Calculated properties

HSE06 run on GaTb3O6 (Cmc21, no. 36) finished: heat of formation = -3.28 eV/atom
HSE06+D3 run on CdCuAgSiTe4 (I-4, no. 82) finished: heat of formation = -0.20 eV/atom
HSE06 run on orthorhombic CrBiO3 finished: calculated direct gap Eg^dir = 3.55 eV, calculated band gap including spin-orbit coupling = 2.83 eV; vs measured: CrBiO3 (C2/c): band gap 2.7 eV (approximate value)
r2SCAN run on In2PtCa (Cmcm, no. 63), (130) face finished: work function Φ = 3.76 eV
r2SCAN run on In2Ti4ON (P-3m1, no. 164) finished: volumetric mass density = 6.56 g/cm^3, formation energy with respect to competing phases = 58 meV per atom, cohesive energy Ec = 5.21 eV/atom, electronic density of states at the Fermi level N(EF) = 0.63 per eV per atom
r2SCAN+rVV10 run on ZnAg2SiTe4 (I-42m, no. 121) finished: volumetric mass density = 5.77 g/cm^3, formation energy with respect to competing phases = 33 meV per atom, cohesive energy Ec = 3.00 eV/atom
HSE06+D3 run on SnIn2Br6 (R3, no. 146) finished: heat of formation = -0.83 eV/atom
r2SCAN+rVV10, against HSE06's band edges run on Ga7InSb8 (F-43m, no. 216), cobalt-for-gallium substitution (Co_Ga) finished: acceptor ionization energy ΔEA from the valence band edge = 0.11 eV, ionization energy of the deepest defect level, measured from the nearer band edge = 0.11 eV